Computed values

single gas-phase pair of neutral Sr and Pd atoms, lowest state found, impact parameter b = 0, vs. E_cm | scalar-relativistic CCSD(T) (remark: not checked against measurements; less sure, as one determinant describes the pair poorly) | minimum interatomic separation R_min in a collision at 1000 eV 0.672 Å
single gas-phase pair of neutral Ca and Tl atoms, lowest state found, impact parameter b = 0, vs. E_cm | scalar-relativistic Hartree-Fock (remark: not checked against measurements) | minimum interatomic separation R_min in a collision at 300 eV 0.888 Å | minimum interatomic separation R_min in a collision at 1000 eV 0.643 Å | minimum interatomic separation R_min in a collision at 3000 eV 0.4525 Å
single gas-phase pair of neutral N and Rb atoms, lowest state found, impact parameter b = 0, vs. E_cm | scalar-relativistic CCSD(T) (remark: not checked against measurements) | minimum interatomic separation R_min in a collision at 1 eV 1.876 Å | minimum interatomic separation R_min in a collision at 3 eV 1.605 Å | minimum interatomic separation R_min in a collision at 10 eV 1.302 Å | minimum interatomic separation R_min in a collision at 30 eV 1.073 Å | minimum interatomic separation R_min in a collision at 100 eV 0.840 Å | minimum interatomic separation R_min in a collision at 300 eV 0.621 Å
single gas-phase pair of neutral Ni and Zn atoms, lowest state found, impact parameter b = 0, vs. E_cm | scalar-relativistic Hartree-Fock (remark: not checked against measurements) | minimum interatomic separation R_min in a collision at 3 eV 1.969 Å | minimum interatomic separation R_min in a collision at 10 eV 1.549 Å | minimum interatomic separation R_min in a collision at 30 eV 1.261 Å | minimum interatomic separation R_min in a collision at 100 eV 0.988 Å | minimum interatomic separation R_min in a collision at 300 eV 0.763 Å | minimum interatomic separation R_min in a collision at 1000 eV 0.537 Å
single gas-phase pair of neutral H and Ba atoms, lowest state found, impact parameter b = 0, vs. E_cm | scalar-relativistic r2SCAN (remark: not checked against measurements) | minimum interatomic separation R_min in a collision at 1 eV 1.444 Å | minimum interatomic separation R_min in a collision at 3 eV 1.322 Å | minimum interatomic separation R_min in a collision at 10 eV 1.094 Å | minimum interatomic separation R_min in a collision at 30 eV 0.846 Å | minimum interatomic separation R_min in a collision at 100 eV 0.582 Å | minimum interatomic separation R_min in a collision at 300 eV 0.3745 Å
an isolated pair of neutral Xe and Ta atoms, lowest electronic state found, head-on collision, by centre-of-mass energy | scalar-relativistic PBE0 (remark: not checked against measurements; lacks spin-orbit coupling, which matters here) | minimum interatomic separation R_min in a collision at 1 eV 2.486 Å | minimum interatomic separation R_min in a collision at 3 eV 2.209 Å | minimum interatomic separation R_min in a collision at 10 eV 1.903 Å | minimum interatomic separation R_min in a collision at 30 eV 1.611 Å | minimum interatomic separation R_min in a collision at 100 eV 1.289 Å
single gas-phase pair of neutral As and Cd atoms, lowest state found, impact parameter b = 0, vs. E_cm | scalar-relativistic Hartree-Fock (remark: not checked against measurements) | minimum interatomic separation R_min in a collision at 1 eV 2.286 Å | minimum interatomic separation R_min in a collision at 3 eV 2.035 Å | minimum interatomic separation R_min in a collision at 10 eV 1.710 Å | minimum interatomic separation R_min in a collision at 30 eV 1.417 Å | minimum interatomic separation R_min in a collision at 100 eV 1.130 Å | minimum interatomic separation R_min in a collision at 300 eV 0.896 Å
an isolated pair of neutral C and Mo atoms, lowest electronic state found, head-on collision, by centre-of-mass energy | scalar-relativistic CCSD(T) (remark: not checked against measurements) | minimum interatomic separation R_min in a collision at 1000 eV 0.4006 Å | minimum interatomic separation R_min in a collision at 3000 eV 0.2565 Å